{"formula": "SnGe3S2Se2", "sg": "R3m, #160", "case": "(11-20) facet, thickness t = 7.8 Å", "xc": "PET-OMat-S (machine-learned potential)", "surface energy [J/m²]": 0.19}
{"formula": "AcZn2VN4", "sg": "I-42m, #121", "xc": "r2SCAN meta-GGA", "lattice constant a [Å]": 5.370, "lattice constant c [Å]": 7.349}
{"formula": "TiNb3C3", "sg": "R3m, #160", "xc": "DFT (PBEsol)", "volume [Å³ per atom]": 12.0}
{"formula": "SnGeBi2Te5", "sg": "R3m, #160", "case": "S-for-Te substitution (next to 6 Bi), sublattice concentration 1/20", "xc": "DFT-LDA", "remark": "doubtful: it includes the strain energy of another functional's geometry", "substitution energy [eV]": -0.28}
{"formula": "InGa4Bi", "sg": "P6/mmm", "xc": "PET-OMat-S (machine-learned potential)", "remark": "doubtful: it relaxed to a cell whose proportions differ from the given one's by over 8%; without LO-TO splitting", "top optical phonon [cm⁻¹]": 116}
{"formula": "Rb2TeO2F4", "sg": "I4/m, #87", "case": "(101) facet, thickness t = 5.1 Å", "xc": "DFT (PBEsol)", "calculated band gap [eV]": 3.45}
{"formula": "V2RuSi2", "sg": "P4/mbm, #127", "xc": "PET-OMat-S (machine-learned potential)", "elastic constant C44 [GPa]": 143.5, "highest zone-centre vibration of the computed cell [cm⁻¹]": 483.9, "Poisson's ratio (Hill average)": 0.300, "longitudinal speed of sound in a polycrystal [km/s]": 6.762, "transverse speed of sound in a polycrystal [km/s]": 3.615, "elastic Debye temperature [K]": 508.0}
{"formula": "Ge5Si5C2", "sg": "P1, #1", "case": "neutral vacant Ge site (site 1 of 5), 48-atom supercell, referenced to the pure elements", "xc": "r2SCAN+SOC", "remark": "doubtful: it includes the strain energy of another functional's geometry", "defect formation energy [eV]": 0.29}
{"formula": "Sc2C", "sg": "P-3m1, #164", "xc": "optPBE-vdW", "density of states within about 0.4 eV of the Fermi level [states/eV per atom]": 0.845}
{"formula": "HfTiO4", "sg": "Pnc2, #30", "case": "neutral Hf antisite on the Ti site, 24-atom supercell, referenced to the pure elements", "xc": "HSE06 hybrid DFT", "remark": "doubtful", "defect formation energy [eV]": -1.07}
{"formula": "Heusler TiCu2Al", "case": "vanadium-for-Ti substitution, 25% V-doped", "xc": "DFT-LDA", "remark": "doubtful", "net spin moment of the cell [μB]": 0.631}
{"formula": "ilmenite-type LiNbO3", "case": "Pd-for-Li substitution, sublattice concentration 1/8", "xc": "WC", "remark": "doubtful: it includes the strain energy of another functional's geometry", "substitution energy [eV]": 5.00}
{"formula": "Cs2Ga2As2O", "sg": "C2/m, #12", "xc": "HISS+SOC", "remark": "doubtful", "hole mass (harmonic mean over directions) [m_e]": 0.578}
{"formula": "Co2FeAl", "sg": "Fm-3m", "case": "Ir substituting for Co, 1 in 16", "xc": "PBEsol+DMFT", "largest lasting moment of a d shell in the paramagnet [μB]": 2.581, "largest instantaneous moment of a d shell [μB]": 2.790}
{"formula": "HfPb5O8", "sg": "P1, #1", "case": "middle pair", "xc": "r2SCAN+rVV10+SOC", "remark": "doubtful: the cells may differ in a second way, such as a distortion that only some of them made, so their differences needn't come from the stated change", "calculated widest gap near the Fermi level [eV]": 1.626, "calculated gap between filled and empty levels [eV]": 1.626}
{"formula": "CrPtPd6", "sg": "P4/mmm, #123", "case": "Au-for-Pt substitution, sublattice concentration 1/4", "xc": "mBEEF", "density of states within about 0.4 eV of the Fermi level [states/eV per atom]": 1.202, "spin polarisation near the Fermi level [%]": 39.30, "largest spin moment on one atom [μB]": 3.525}